First-principles data

Task: estimate the detailed balance with unit sticking on rev-vdW-DF2 result for HF adsorbed on the Mo (111) facet (remark: this method missed its lab check on binding energies).
Answer: log10 of the desorption rate constant in s⁻¹ at 200 °C 9.0, log10 of the desorption rate constant in s⁻¹ at 300 °C 9.9 and log10 of the desorption rate constant in s⁻¹ at 400 °C 10.5

Task: estimate the detailed balance with unit sticking on r2SCAN+rVV10//rev-vdW-DF2 result for the HF–NiSi(010) adsorption system (nickel/silicon surface termination, Miller indices in the b < a < c setting) (remark: the same calculation in rev-vdW-DF2 missed its lab check on binding energies).
Answer: log10 of the desorption rate constant in s⁻¹ at 200 °C 11.1, log10 of the desorption rate constant in s⁻¹ at 300 °C 11.5 and log10 of the desorption rate constant in s⁻¹ at 400 °C 11.8

Task: estimate the detailed balance with unit sticking on r2SCAN+rVV10//rev-vdW-DF2 result for a CH3CH(CH3)CH3 adsorbate on γ-phase TiAl(110) with Al termination (remark: the same calculation in rev-vdW-DF2 missed its lab check on binding energies; the slab's lower magnetic state isn't used).
Answer: log10 of the desorption rate constant in s⁻¹ at 200 °C 12.2, log10 of the desorption rate constant in s⁻¹ at 300 °C 12.6 and log10 of the desorption rate constant in s⁻¹ at 400 °C 12.8

Task: estimate the detailed balance with unit sticking on rev-vdW-DF2 result for AlBr3 on the mixed aluminum/scandium-terminated Al3Sc (111) surface (remark: this method missed its lab check on binding energies).
Answer: log10 of the desorption rate constant in s⁻¹ at 200 °C -4.7, log10 of the desorption rate constant in s⁻¹ at 300 °C -1.1 and log10 of the desorption rate constant in s⁻¹ at 400 °C 1.4

Task: estimate the detailed balance with unit sticking on r2SCAN+rVV10//rev-vdW-DF2 result for HfBr3 on the mixed hafnium/nitrogen-terminated HfN (100) surface (remark: the same calculation in rev-vdW-DF2 missed its lab check on binding energies).
Answer: log10 of the desorption rate constant in s⁻¹ at 200 °C -31.5, log10 of the desorption rate constant in s⁻¹ at 300 °C -22.9 and log10 of the desorption rate constant in s⁻¹ at 400 °C -16.8

Q: What does detailed balance with unit sticking on r2SCAN+rVV10//rev-vdW-DF2 give for Ir(CH2CHCH2)3 adsorbed on the Ir (211) facet (remark: the same calculation in rev-vdW-DF2 missed its lab check on binding energies)?
A: The log10 of the desorption rate constant in s⁻¹ at 200 °C is -48.4, the log10 of the desorption rate constant in s⁻¹ at 300 °C is -36.6 and the log10 of the desorption rate constant in s⁻¹ at 400 °C is -28.4.

Q: What does detailed balance with unit sticking on rev-vdW-DF2 give for NO adsorbed on Si-terminated CoSi2(111) (remark: this method missed its lab check on binding energies)?
A: The log10 of the desorption rate constant in s⁻¹ at 200 °C is -0.9, the log10 of the desorption rate constant in s⁻¹ at 300 °C is 2.2 and the log10 of the desorption rate constant in s⁻¹ at 400 °C is 4.4.

Task: estimate the detailed balance with unit sticking on optB88-vdW//rev-vdW-DF2 result for H2O on the mixed aluminum/rhodium-terminated RhAl (110) surface (remark: the same calculation in rev-vdW-DF2 missed its lab check on binding energies).
Answer: log10 of the desorption rate constant in s⁻¹ at 200 °C 9.9, log10 of the desorption rate constant in s⁻¹ at 300 °C 10.7 and log10 of the desorption rate constant in s⁻¹ at 400 °C 11.3

Task: estimate the detailed balance with unit sticking on rev-vdW-DF2 result for surface-bound SiH3Cl on silicon-terminated tetragonal MoSi2(112) (remark: this method missed its lab check on binding energies).
Answer: log10 of the desorption rate constant in s⁻¹ at 200 °C 11.9, log10 of the desorption rate constant in s⁻¹ at 300 °C 12.3 and log10 of the desorption rate constant in s⁻¹ at 400 °C 12.6

Q: What does detailed balance with unit sticking on rev-vdW-DF2 give for CH3NH2 adsorbed on the Si-terminated TiSi(210) surface (b < c < a) (remark: this method missed its lab check on binding energies)?
A: The log10 of the desorption rate constant in s⁻¹ at 200 °C is 2.7, the log10 of the desorption rate constant in s⁻¹ at 300 °C is 5.1 and the log10 of the desorption rate constant in s⁻¹ at 400 °C is 6.7.

Task: estimate the detailed balance with unit sticking on optB88-vdW//rev-vdW-DF2 result for the SiH2Cl2–TiSi2(131) adsorption system (Strukturbericht C54 substrate, Si/Ti termination, Miller indices in the a < b < c setting) (remark: the same calculation in rev-vdW-DF2 missed its lab check on binding energies; some starts fell apart, so it may be short-lived).
Answer: log10 of the desorption rate constant in s⁻¹ at 200 °C -0.2, log10 of the desorption rate constant in s⁻¹ at 300 °C 2.7 and log10 of the desorption rate constant in s⁻¹ at 400 °C 4.7

Task: estimate the detailed balance with unit sticking on optB88-vdW//rev-vdW-DF2 result for Al(Me-AMD)(CH3)2 adsorbed on Al/Ir-terminated IrAl(110) (Me-amd: N,N'-dimethylacetamidinate) (remark: the same calculation in rev-vdW-DF2 missed its lab check on binding energies).
Answer: log10 of the desorption rate constant in s⁻¹ at 200 °C 1.1, log10 of the desorption rate constant in s⁻¹ at 300 °C 4.6 and log10 of the desorption rate constant in s⁻¹ at 400 °C 7.1

Q: What does detailed balance with unit sticking on optB88-vdW//rev-vdW-DF2 give for cyclo[CH2CH2CH2CH2CH2CH2CH2CH2](ads) on Ru(0001) (remark: the same calculation in rev-vdW-DF2 missed its lab check on binding energies)?
A: The log10 of the desorption rate constant in s⁻¹ at 200 °C is 6.5, the log10 of the desorption rate constant in s⁻¹ at 300 °C is 8.3 and the log10 of the desorption rate constant in s⁻¹ at 400 °C is 9.5.

Task: estimate the detailed balance with unit sticking on RPBE//rev-vdW-DF2 result for CH3 adsorbed on the Rh (211) facet (remark: the same calculation in rev-vdW-DF2 missed its lab check on binding energies).
Answer: log10 of the desorption rate constant in s⁻¹ at 200 °C -3.0, log10 of the desorption rate constant in s⁻¹ at 300 °C 0.3 and log10 of the desorption rate constant in s⁻¹ at 400 °C 2.6

Q: What does detailed balance with unit sticking on RPBE//rev-vdW-DF2 give for SiH2Cl2 adsorbed on Sc/Si-terminated ScSi(010) (axes c < a < b) (remark: the same calculation in rev-vdW-DF2 missed its lab check on binding energies; some starts fell apart, so it may be short-lived)?
A: The log10 of the desorption rate constant in s⁻¹ at 200 °C is -0.3, the log10 of the desorption rate constant in s⁻¹ at 300 °C is 2.5 and the log10 of the desorption rate constant in s⁻¹ at 400 °C is 4.4.

Task: estimate the detailed balance with unit sticking on RPBE//rev-vdW-DF2 result for N2(ads) on β-Mo2N(001) (Mo/N-term.) (remark: the same calculation in rev-vdW-DF2 missed its lab check on binding energies).
Answer: log10 of the desorption rate constant in s⁻¹ at 200 °C 11.4, log10 of the desorption rate constant in s⁻¹ at 300 °C 12.3 and log10 of the desorption rate constant in s⁻¹ at 400 °C 12.9

Task: estimate the detailed balance with unit sticking on optB88-vdW//rev-vdW-DF2 result for CH3C(CH3)O adsorbed on N/Ti-terminated TiN(100) (remark: the same calculation in rev-vdW-DF2 missed its lab check on binding energies).
Answer: log10 of the desorption rate constant in s⁻¹ at 200 °C 6.7, log10 of the desorption rate constant in s⁻¹ at 300 °C 8.7 and log10 of the desorption rate constant in s⁻¹ at 400 °C 10.1

Task: estimate the detailed balance with unit sticking on rev-vdW-DF2 result for HI adsorbed on Si-terminated IrSi(011) (axes b < a < c) (remark: this method missed its lab check on binding energies; some starts fell apart, so it may be short-lived).
Answer: log10 of the desorption rate constant in s⁻¹ at 200 °C 10.6, log10 of the desorption rate constant in s⁻¹ at 300 °C 11.2 and log10 of the desorption rate constant in s⁻¹ at 400 °C 11.7

Task: estimate the detailed balance with unit sticking on optB88-vdW//rev-vdW-DF2 result for AlCpI2 adsorbed on Al/Co-terminated CoAl(110) (remark: the same calculation in rev-vdW-DF2 missed its lab check on binding energies; a bond is so stretched that an adsorbate may be little more than its pieces; close to its periodic image, so may depend on the cell's size).
Answer: log10 of the desorption rate constant in s⁻¹ at 200 °C -22.0, log10 of the desorption rate constant in s⁻¹ at 300 °C -14.7 and log10 of the desorption rate constant in s⁻¹ at 400 °C -9.7

Q: What does detailed balance with unit sticking on rev-vdW-DF2 give for adsorbed SiH2Cl2 on the Ru/Si-terminated (110) surface of CsCl-type RuSi (remark: this method missed its lab check on binding energies; some starts fell apart, so it may be short-lived)?
A: The log10 of the desorption rate constant in s⁻¹ at 200 °C is -1.0, the log10 of the desorption rate constant in s⁻¹ at 300 °C is 2.0 and the log10 of the desorption rate constant in s⁻¹ at 400 °C is 4.2.

Task: estimate the detailed balance with unit sticking on rev-vdW-DF2 result for CH3C(CH2)CH3 surface species on an Al3Ti(110) slab with aluminum termination (remark: this method missed its lab check on binding energies).
Answer: log10 of the desorption rate constant in s⁻¹ at 200 °C 10.8, log10 of the desorption rate constant in s⁻¹ at 300 °C 11.6 and log10 of the desorption rate constant in s⁻¹ at 400 °C 12.1

Q: What does detailed balance with unit sticking on rev-vdW-DF2 give for WOCl4 adsorbed on the W (110) facet (remark: this method missed its lab check on binding energies; some starts fell apart, so it may be short-lived)?
A: The log10 of the desorption rate constant in s⁻¹ at 200 °C is -31.9, the log10 of the desorption rate constant in s⁻¹ at 300 °C is -23.3 and the log10 of the desorption rate constant in s⁻¹ at 400 °C is -17.2.

Task: estimate the detailed balance with unit sticking on optB88-vdW//rev-vdW-DF2 result for PH3 surface species on a NiSi2(111) slab with silicon termination (remark: the same calculation in rev-vdW-DF2 missed its lab check on binding energies).
Answer: log10 of the desorption rate constant in s⁻¹ at 200 °C 12.1, log10 of the desorption rate constant in s⁻¹ at 300 °C 12.6 and log10 of the desorption rate constant in s⁻¹ at 400 °C 12.9

Q: What does detailed balance with unit sticking on rev-vdW-DF2 give for vtms adsorbed on Cu(111) (vtms: vinyltrimethylsilane, SiC5H12) (remark: this method missed its lab check on binding energies)?
A: The log10 of the desorption rate constant in s⁻¹ at 200 °C is 11.5, the log10 of the desorption rate constant in s⁻¹ at 300 °C is 12.5 and the log10 of the desorption rate constant in s⁻¹ at 400 °C is 13.1.

Q: What does detailed balance with unit sticking on r2SCAN+rVV10//rev-vdW-DF2 give for RhF6 on Si-terminated RhSi(011) in the MnP structure, indexed with b < a < c (remark: the same calculation in rev-vdW-DF2 missed its lab check on binding energies)?
A: The log10 of the desorption rate constant in s⁻¹ at 200 °C is -56.8, the log10 of the desorption rate constant in s⁻¹ at 300 °C is -44.2 and the log10 of the desorption rate constant in s⁻¹ at 400 °C is -35.4.

Q: What does detailed balance with unit sticking on RPBE//rev-vdW-DF2 give for NH3 on N-terminated ε-TaN(10-11) (remark: the same calculation in rev-vdW-DF2 missed its lab check on binding energies)?
A: The log10 of the desorption rate constant in s⁻¹ at 200 °C is 3.7, the log10 of the desorption rate constant in s⁻¹ at 300 °C is 5.7 and the log10 of the desorption rate constant in s⁻¹ at 400 °C is 7.1.

Task: estimate the detailed balance with unit sticking on optB88-vdW//rev-vdW-DF2 result for C2H4 surface species on a TaSi2(10-12) slab with silicon termination (remark: the same calculation in rev-vdW-DF2 missed its lab check on binding energies).
Answer: log10 of the desorption rate constant in s⁻¹ at 200 °C 7.1, log10 of the desorption rate constant in s⁻¹ at 300 °C 8.8 and log10 of the desorption rate constant in s⁻¹ at 400 °C 10.0

Q: What does detailed balance with unit sticking on rev-vdW-DF2 give for CH3Cl adsorbed on Si-terminated Mo5Si3(110) (remark: this method missed its lab check on binding energies)?
A: The log10 of the desorption rate constant in s⁻¹ at 200 °C is 11.6, the log10 of the desorption rate constant in s⁻¹ at 300 °C is 12.2 and the log10 of the desorption rate constant in s⁻¹ at 400 °C is 12.6.

Task: estimate the detailed balance with unit sticking on rev-vdW-DF2 result for C2H4 adsorbed on Pt(111) (remark: this method missed its lab check on binding energies).
Answer: log10 of the desorption rate constant in s⁻¹ at 200 °C 1.7, log10 of the desorption rate constant in s⁻¹ at 300 °C 4.3 and log10 of the desorption rate constant in s⁻¹ at 400 °C 6.1

Task: estimate the detailed balance with unit sticking on rev-vdW-DF2 result for adsorbed CH3F on the Ni-terminated (100) surface of δ-Ni2Si (axis convention b < a < c) (remark: this method missed its lab check on binding energies).
Answer: log10 of the desorption rate constant in s⁻¹ at 200 °C 11.4, log10 of the desorption rate constant in s⁻¹ at 300 °C 11.9 and log10 of the desorption rate constant in s⁻¹ at 400 °C 12.2

Q: What does detailed balance with unit sticking on r2SCAN+rVV10//rev-vdW-DF2 give for Al-terminated RuAl(100) with an adsorbed F atom (remark: the same calculation in rev-vdW-DF2 missed its lab check on binding energies)?
A: The log10 of the desorption rate constant in s⁻¹ at 200 °C is -46.0, the log10 of the desorption rate constant in s⁻¹ at 300 °C is -35.5 and the log10 of the desorption rate constant in s⁻¹ at 400 °C is -28.1.

Q: What does detailed balance with unit sticking on RPBE//rev-vdW-DF2 give for SiH3CH3 adsorbed on Si-terminated HfSi(210) (axes b < c < a) (remark: the same calculation in rev-vdW-DF2 missed its lab check on binding energies)?
A: The log10 of the desorption rate constant in s⁻¹ at 200 °C is 11.9, the log10 of the desorption rate constant in s⁻¹ at 300 °C is 12.7 and the log10 of the desorption rate constant in s⁻¹ at 400 °C is 13.3.